Computed values

crystal & case & theory & highest Hirshfeld spin population on one lone H on the central Sn & Hirshfeld spin population on the bis(trimethylsilyl)amido ligand \\
\hline
gaseous SnH3(hmds)⁻ & doublet, anion of: (bis(trimethylsilyl)amido)trihydridotin & ωB97X-D3(BJ) & 0.19 & 0.23 \\